We ran r²SCAN with HSE06 band edges on a Fe dopant on a Hf site (Fe_Hf) in orthorhombic HfZrO4 (Cmmm) (remark: less sure for a partly filled d or f shell; a charge may not be stable; the carriers may be the host's own; the host's gap may be too narrow; this method missed its lab check) and found that its charge-state transition level (3-/2-) referenced to the VBM is 5.14 eV and its charge-state transition level (3-/2-) under the CBM is 0.16 eV.
When layered hexagonal AlN (layers constrained to be planar) co-doped with 8.33% Ca on the cation sublattice and 8.33% O on the anion sublattice (fully relaxed, single Al44Ca4N44O4 SQS) is calculated with DFT (LDA) (remark: the same calculation in HSE06 missed its lab check), the calculated energy gap (counting any defect levels) is 3.12 eV.
When the reaction Mg* + 2 F* + 2 HBr(g) → Mg vacancy + MgBr2(g) + 2 HF(g) at a top Mg atom (originally bonded to 5 F) on MgF2(110) slab (surface unit cell of 1.58 nm²) is calculated with ωB97M-V//r²SCAN+rVV10 (remark: r2SCAN+rVV10 missed its lab check on which materials etch), the overall ΔE per removed atom is 5.35 eV.
We ran DFT (r2SCAN) on an O atom (bonded to 2 Ga and 1 Zn; 3.57 Å from the defect) at an O vacancy holding two H (charge 0; as two H on metals; the missing O was bonded to 2 Ga and 2 Zn; nearest metals Zn at 1.8 Å, Ga at 2.0 Å, Ga at 2.1 Å, Zn at 2.3 Å and Ga at 3.3 Å) in amorphous Ga-Zn oxide (Ga:Zn = 5:1) (remark: such values missed their lab check; a learned potential made the glass) and found that its oxygen-17 quadrupolar coupling C_Q is 5.16 MHz and its quadrupolar asymmetry parameter η_Q is 0.19.
We ran CCSD(T)//PBE0-D3(BJ) on the gas-phase reaction WF5(OEt) → WF5 + OEt (remark: not checked against measurements) and found that its DH_298 (bond dissociation enthalpy) is 395.5 kJ mol⁻¹.
We ran transition-state theory on r²SCAN+rVV10 with PBEsol's prefactor on a single Mo atom adsorbed on a pseudomorphic Ir bilayer on Rh(111) (remark: not checked against measurements; the program warned about an electronic state; the slab's magnetism may be an artefact; the added element's arrangement is assumed) and found that its hop frequency per pathway in the easiest direction at 25 °C is 1600 s⁻¹, its hop frequency per pathway in the easiest direction at 100 °C is 120000 s⁻¹, its hop frequency per pathway in the easiest direction at 250 °C is 1.7e+07 s⁻¹ and its hop frequency per pathway in the easiest direction at 400 °C is 2.6e+08 s⁻¹.
We ran hybrid DFT (HSE06) on an N vacancy in the near-interface region of Si3N4 on polar-face Al0.25Ga0.75N (4.0 Å from the N-face Al0.25Ga0.75N (000-1) interface (interface 2) into the amorphous Si3N4, bonded to 3 Si) (remark: one site in one model) and found that its net magnetic moment (spin only) in charge state +3 is 0.00 Bohr magnetons and its d(Si–Si), shortest across the vacancy in the +3 charge state is 2.96 Å.
When gaseous CuH (name: copper monohydride) is calculated with ωB97M-V without VV10//ωB97X-D3(BJ) (remark: not checked against measurements), the static isotropic electronic polarizability α_iso is 4.77 Å^3.